DFT results

cadmium metaphosphate (P-31m, No. 162) / PET-OMat-S (machine-learned potential) (remark: without LO-TO splitting) / top zone-centre optical mode: 872 cm-1
Al3AsSb2 (P3m1, No. 156), +1.5% strain applied along the [0001] axis / PET-OMAD-S (machine-learned potential) / strain energy per atom: 1.780 meV/atom / uniaxial stress (+ tensile, − compressive): 1.411 GPa